DFT results

Within MACE-MPA-0 (machine-learned potential), Hg8S3Se2Te3 (Pm) is found to have a bulk modulus of 39 GPa.